Computed values

According to optPBE-vdW, LaInAl (P63/mmc) has a computed band gap of 0.00 eV.
At the DFT-HSE06 level, monoclinic Ba₂PbSSe₃Sn (No. 6) shows a computed band gap of 1.82 eV.
At the DFT-PBEsol level, LiScNiSi (F-43m) (+2.4% biaxial strain in the (001) plane, other dimensions held) shows a computed band gap of 0.65 eV.
According to DFT-PBEsol, rhombohedral Ca₄HIN₂ (No. 166) has a computed band gap of 2.00 eV.